Simulation summary

| Formula | System | Theory | Remark | Result |
|---|---|---|---|---|
| amorphous SiO$_2$ with 4.1 OH groups/nm² | intact adsorbed EtI, surface concentration Γ = 0.69 nm⁻² | r2SCAN on r2SCAN+rVV10 geometries | one small patch, and a learned potential made the glass; the surface is metastable, as it has a lower form | vacuum-level shift upon adsorption (vs. the adsorbate-free surface) 0.38 eV |
| amorphous InGaZnO$_4$ (quenching rate = 3 K/ps) with one O atom replaced by N | O site originally coordinated by Ga (1.84 Å) and two In (2.06, 2.12 Å), E$_F$ at the CBM, referenced to ½N$_2$ and ½O$_2$ | DD-PBE0 | a learned potential made the glass; not checked against measurements, and a related check on crystals missed; a single hole may be bound too weakly; one site in one model | energy of formation for charge state 0 4.57 eV |